compound  symmetry  functional  result
LuSi  Cmcm  r2SCAN meta-GGA  interband ε2 (3 eV) 16; interband ε2 (5 eV) 10
YTiNi2  P4/mmm  r2SCAN meta-GGA  interband ε2 (0.5 eV) 59; interband ε2 (0.75 eV) 30; interband ε2 (1 eV) 26; interband ε2 (1.25 eV) 25; interband ε2 (1.5 eV) 22; interband ε2 (2 eV) 18
Ta2S8I  I422  r2SCAN+rVV10  interband ε2 (0.5 eV) 2.2; interband ε2 (0.75 eV) 2.0; interband ε2 (1 eV) 2.0; interband ε2 (1.25 eV) 1.8; interband ε2 (1.5 eV) 1.2; interband ε2 (2 eV) 2.1
Y2Au2Pb  P42/mnm  r2SCAN meta-GGA  interband ε2 (0.5 eV) 68; interband ε2 (0.75 eV) 61; interband ε2 (1 eV) 45; interband ε2 (1.25 eV) 36; interband ε2 (1.5 eV) 31; interband ε2 (2 eV) 23